Simulation summary

compound	space group	functional	remark	energy relative to the WC-type phase [meV per atom]
cubic MoP	F4̄3m, cubic	WC	doubtful: it includes the strain energy of another functional's geometry	1010
hexagonal NW	P6₃mc, hexagonal	r²SCAN	doubtful: it includes the strain energy of another functional's geometry	86.37